{"compound": "Si", "system": "vanadium interstitial, net magnetization 3 μB (q = +2), 4 μB (q = +1)", "method": "HISS", "remark": "this level is far from its measurements; such values missed their lab check", "emission width at 0 K (electron capture at charge +2) [eV]": 0.06, "emission width at 0 K (hole capture at charge +1) [eV]": 0.06}
{"compound": "the gas-phase reaction PbMe2 → PbMe + Me", "method": "ωB97M(2)//PBE0-D3(BJ)", "remark": "spin-orbit coupling is treated only roughly", "bond dissociation enthalpy at 298 K [kJ/mol]": 182.6}
{"compound": "amorphous In-Ga-Zn-O (In:Ga:Zn = 5:1:6)", "system": "In atom (bonded to 4 O and 1 H; to 5 O without the defect; 1.95 Å from the defect) at an O vacancy holding one H (charge +1; as H on metal; the missing O was bonded to 2 In and 2 Zn; nearest metals Zn at 2.2 Å, In at 2.2 Å, Zn at 2.6 Å, Zn at 2.6 Å and In at 2.7 Å)", "method": "r²SCAN", "remark": "not checked against measurements; a learned potential made the glass; without the cell's charged background, about 0.2 eV higher per unit of positive charge; with the core hole its sign may differ", "initial-state In 1s binding-energy shift (relative to its element's mean in the defect-free film) [eV]": 0.71, "initial-state In 1s binding-energy shift (relative to the same atom without the defect) [eV]": 0.42}
{"compound": "H3O⁺-assisted Si–N bond scission by HF in water at a corner SiF-NH unit of the silicon nitride cage cluster Si4(NH)6 with its remaining corners capped by H", "system": "associative mechanism, 3 additional explicit waters, preformed etchant complex at 1 mol/L", "method": "ωB97M-V/SMD//B3LYP-D4", "remark": "this method missed its lab check", "electronic energy of the reactant complex relative to the separated reactants [kJ/mol]": -76.8, "electronic energy of the first transition state relative to the separated reactants (Si-F forms and 2 H transfers) [kJ/mol]": -67.8, "electronic energy of the intermediate relative to the separated reactants (adduct) [kJ/mol]": -153.4, "electronic energy of the second transition state relative to the separated reactants (Si-N breaks) [kJ/mol]": -152.1, "electronic energy of the product complex relative to the separated reactants [kJ/mol]": -237.9}
{"compound": "reaction Ir(acac)(CO)2* → Ir(CH3C(O)CC(CH3)O)(CO)2* + H* on Ir(111)", "system": "acac: acetylacetonate", "method": "harmonic transition-state theory on r²SCAN+rVV10//rev-vdW-DF2", "remark": "the same calculation in rev-vdW-DF2 missed its lab check on barriers", "log10 of the forward rate constant in s⁻¹ (200 °C)": 3.3, "log10 of the forward rate constant in s⁻¹ (300 °C)": 4.9, "log10 of the forward rate constant in s⁻¹ (400 °C)": 6.0, "log10 of the backward rate constant in s⁻¹ (300 °C, per site at unit coverages)": 1.9, "log10 of the reaction probability per collision from the gas (300 °C)": 0.0}
{"compound": "a free-standing (111) film of 5 cation layers cut from polar orthorhombic (Pca21) ZrO2", "system": "polar axis c, with 2 × (O replaced by 2 F) on each face per 46 Å² cell", "method": "r²SCAN+rVV10", "remark": "not checked against measurements; it may have no barrier to the lower form; only metastable", "mean bond length of F bound to 1 cation (at the polarization's positive face) [Å]": 1.91, "mean Bader charge of F bound to 1 cation (at the polarization's positive face) [e]": -0.68, "mean bond length of F bound to 2 cations (at the polarization's positive face) [Å]": 2.14, "mean Bader charge of F bound to 2 cations (at the polarization's positive face) [e]": -0.77, "mean bond length of F bound to 3 cations (at the polarization's positive face) [Å]": 2.32, "mean Bader charge of F bound to 3 cations (at the polarization's positive face) [e]": -0.78}
{"compound": "cubic ZnSe (zinc selenide)", "space_group": "F-43m", "system": "(110) antiphase boundary, after in-plane rigid-body translation from the ideal structure, hole concentration 10×10²⁰ cm⁻³", "method": "r²SCAN", "remark": "not checked against measurements", "fault energy [mJ/m²]": 1624}
{"compound": "H-covered Si(001)-2×1, strained by +3.0% in its plane", "system": "reaction Ge (second layer) + Si (top layer) → Ge (top layer) + Si (second layer) (direct exchange between the top two layers; the two bonded atoms swap places directly, with no adatom or vacancy to help), cell cross-section 2.51 nm² parallel to the surface", "method": "HSE06-D3(BJ)//r²SCAN+rVV10 with a ωB97M-V cluster correction", "remark": "not checked against measurements", "activation barrier [eV]": 4.00, "reverse barrier [eV]": 3.84}
{"compound": "electron-induced loss of a singly charged oxygen cation from gas-phase MoO2H2 leaving neutral Mo(O)H2 and 2 free electrons", "method": "PBE0-D3(BJ)//ωB97X-D3(BJ)", "remark": "not checked against measurements", "thermochemical threshold energy at 0 K [eV]": 20.12}
{"compound": "short-circuited Al(111)/wurtzite Al0.67Sc0.33N(0001)/Al(111) capacitor", "system": "single-domain film of 16 cation layers, minority cations ordered in zigzag chains, sharp interfaces, fcc Al electrodes strained to the film lattice", "method": "LDA on r²SCAN+rVV10 geometries", "remark": "the same calculation in HSE06 missed its lab check; an electrode reconstructed", "electron barrier (interface that the polarization points away from) [eV]": 0.63, "electron barrier (interface that the polarization points toward) [eV]": 0.78, "hole barrier (interface that the polarization points away from) [eV]": 2.15, "hole barrier (interface that the polarization points toward) [eV]": 1.99}
{"compound": "amorphous Al2O3 with 7.2 OH per nm²", "system": "F atom (bonded to Al of the surface) of reacted SF4 (split into F2OS (with O from the slab, with no bond to the surface), HF (with H from the slab, with no bond to the surface) and F (on Al)), coverage 0.90 per nm²", "method": "HSE06 ΔSCF on r²SCAN+rVV10 geometries", "remark": "not checked against measurements; one small patch, and a learned potential made the glass; the surface is metastable, as it has a lower form; other products may be lower", "core-level F 1s binding-energy shift (relative to F bonded to S in gaseous SF4, the mean over its unlike such atoms) [eV]": -3.95}
{"compound": "the gas-phase ion-pair formation e⁻ + HfF3 → HfF2⁺ + F⁻ + e⁻", "method": "CCSD(T)//ωB97X-D3(BJ)", "remark": "not checked against measurements", "thermochemical threshold energy at 0 K [eV]": 11.06}
{"compound": "layer-ordered wurtzite AlN with B on 25% of cation sites, filling one basal plane after the next adjacent one", "system": "relaxed lattice, Al36B12N48 simulation cell", "method": "HSE06", "remark": "the same calculation in r2SCAN+rVV10 missed its lab check", "optical permittivity perpendicular to c": 4.16, "optical permittivity along c": 4.25}
{"compound": "hydroxylated m-HfO2(-111) with terminal and bridging OH coverages of 2.3 and 2.3 nm⁻²", "system": "C atom (bonded to H, 2 C and Hf; one of 8 alike) of intact adsorbed Hf(MeCp)2Me(OMe), adsorbed at a surface density of 0.76 × 10¹⁴ per cm²", "method": "PBEsol ΔSCF on r²SCAN+rVV10 geometries", "remark": "its lab check passed, but had no case like this", "core-level C 1s binding energy (from the vacuum level of the adsorbate-free surface, calibrated to one measured line) [eV]": 289.61}
{"compound": "Mo(C6H6)(CO)(ads) → Mo(C6H6)(ads) + CO(ads) on O-covered Mo(110), initial O coverage 8.0 atoms nm⁻²", "system": "1.12 nm² of surface per periodic cell", "method": "rev-vdW-DF2", "remark": "this method puts whole depositions too far uphill; the layer rearranges into a higher form than its reference, and a lower one may exist", "reaction energy (each species adsorbed separately) [eV]": 0.54}
{"compound": "ruthenium thermal ALD on the Ru(0001) surface by alternating RuCl4 and Al(CH3)3 pulses", "system": "doses: 10 Pa for 2 s then 100 Pa for 10 s, with 5 s purges", "method": "a mean-field microkinetic model on rev-vdW-DF2 (worse than guessing on published processes)", "remark": "this model missed its lab check; no growth of Ru, with solid C favoured; that may be false, as this functional puts deposition too far uphill", "net Ru growth per cycle (100 °C) [atoms/nm²]": 0.00, "net Ru growth per cycle (200 °C) [atoms/nm²]": 0.00, "net Ru growth per cycle (300 °C) [atoms/nm²]": 0.00}